We ran r2SCAN on HSE06 geometries on the S_{O}-Zr_{Hf} complex in monoclinic HfO2 in #14 (charge -1, spin 1/2, on the O site with 3 Hf at a mean 2.08 Å, about C1 symmetry, nucleus: S with 3 Hf at 2.37 to 3.06 Å, 1 Zr at 2.40 Å and 2 O at 2.68 to 2.70 Å, part of the defect, 2.4 Å from the atom with the most spin) (remark: the isotropic part lacks core polarization) and found that its isotropic ³³S hyperfine coupling a is -3.99 MHz and its axial ³³S hyperfine coupling b (A∥ = a + 2b) is 0.33 MHz.
When S on N's site next to a vacancy of N in wurtzite AlN in P63mc (charge +1, spin 1/2, about C1 symmetry, nucleus: S with 4 Al at 2.21 to 2.27 Å, part of the defect, 2.27 Å from the atom with the most spin) is calculated with PBEsol on HSE06 geometries (remark: the isotropic part lacks core polarization), the isotropic ³³S hyperfine coupling a is 2.92 MHz and the axial ³³S hyperfine coupling b (A∥ = a + 2b) is 0.13 MHz.
When the S_{Si}-Ni_{i} complex in c-Si (charge +1, spin 1/2, about C1 symmetry, nucleus: S with 1 Ni at 2.22 Å and 3 Si at 2.29 to 2.49 Å, part of the defect, 2.22 Å from the atom with the most spin) is calculated with hybrid DFT (HSE06) (remark: the isotropic part lacks core polarization), the isotropic ³³S hyperfine coupling a is 175 MHz and the axial ³³S hyperfine coupling b (A∥ = a + 2b) is 3.30 MHz.
We ran hybrid DFT (HSE06) on the S_{O}-V_{O} complex in wurtzite ZnO (charge +1, spin 1/2, about Cs symmetry, nucleus: S with 4 Zn at 2.24 to 2.30 Å, part of the defect, 2.24 Å from the atom with the most spin) (remark: this charge is never the stable one; the isotropic part lacks core polarization) and found that its isotropic ³³S hyperfine coupling a is 19.3 MHz and its axial ³³S hyperfine coupling b (A∥ = a + 2b) is 4.97 MHz.
We ran r2SCAN on HSE06 geometries on the S_{As}-V_{Ga} complex in zinc blende GaAs in #216 (charge 0, spin 1, about Cs symmetry, nucleus: S with 3 Ga at 2.37 Å, part of the defect, 4.01 Å from the atom with the most spin) (remark: the ground state is unsure; the isotropic part lacks core polarization) and found that its isotropic ³³S hyperfine coupling a is 0.21 MHz and its axial ³³S hyperfine coupling b (A∥ = a + 2b) is -0.26 MHz.